Simulation summary

spin-polarised G0W0@r2SCAN+U (with r2SCAN+U's spin-orbit coupling added) predicts that Al2O5V (#63) (start: r²SCAN+U) has a margin from the conduction edge up to the lowest empty d level by G0W0 from r2SCAN+U with spin-orbit coupling of 0.00 eV.